First-principles data

When the (11-20) surface of LiSrP (P-6m2) (4.2 Å film) is calculated with PBEsol (remark: doubtful), the work function is 2.12 eV.
When a neutral vacant cesium site in tetragonal NbNaCs₂OF₅ (I4mm) (30-atom cell, from the pure elements) is calculated with r2SCAN, the formation energy is 1.38 eV.